Within GGA-PBEsol, a (100) film of PtSi (about 8 Å thick) is found to have a unit-cell edge length a of 3.608 Å, a length of lattice vector b of 5.913 Å, an average nearest-neighbour interatomic distance of 2.385 Å and a geometric thickness (center to center of the outermost atoms) of 7.316 Å.
Within r2SCAN meta-GGA, In substituting for Al in BiRu2AlO6 in R3 (1 in 4) is found to have a unit-cell edge length a of 5.302 Å, a lattice constant c of 14.26 Å, an average nearest-neighbor distance at the 6-coordinate dopant site of 2.169 Å and a relative change in volume per atom of 2.035 %.
Copper replacing palladium (site 1 of 4) in Pd$_{9}$Al$_{2}$Bi in P4/mmm, No. 123 (1 in 36) was studied in r2SCAN meta-GGA, where its unit-cell edge length a equals 3.967 Å, its lattice constant c equals 11.71 Å, its average nearest-neighbor distance at the 12-coordinate dopant site equals 2.850 Å and its relative change in volume per atom equals -0.328 %.
Silicon replacing boron in YbBO$_{3}$ in R$\bar{3}$c, No. 167 (1 in 8) was studied in r2SCAN meta-GGA, where its unit-cell edge length a equals 4.933 Å, its lattice constant c equals 15.97 Å, its average nearest-neighbor distance at the 3-coordinate dopant site equals 1.636 Å and its relative change in volume per atom equals 0.400 %.